Within r²SCAN, ordered Hf0.375Zr0.625N in R-3m is found to have a shear modulus of 151 GPa and a Young's modulus of 381 GPa.